Compound	Space group	Case	Theory	Result
PdAuIn2	Fm-3m	on the lattice of PdNiIn2	DFT (PBEsol)	density of states within about 0.2 eV of the Fermi energy 0.221 states/eV per atom; average vF 12.35 10⁵ m/s
Hf-Ru-Rh-Ga compound HfRuRhGa	F-43m, No. 216	under biaxial strain of +4.5% in the (001) plane, other dimensions fixed	DFT (PBEsol)	density of states within about 0.2 eV of the Fermi energy 0.151 states/eV per atom; average vF 3.974 10⁵ m/s; strain energy 84.05 meV/atom; mean biaxial stress (tension positive) 18.04 GPa
Zr2InN	P63/mmc	+1.5% biaxial strain in the (0001) plane	OFR2	density of states within about 0.2 eV of the Fermi energy 0.431 states/eV per atom; strain energy 5.580 meV/atom; mean biaxial stress (tension positive) 3.544 GPa
Sr2Ni2OSe2F2	I4/mmm	at 12 GPa	HSE06 hybrid DFT	density of states within about 0.2 eV of the Fermi energy 0.282 states/eV per atom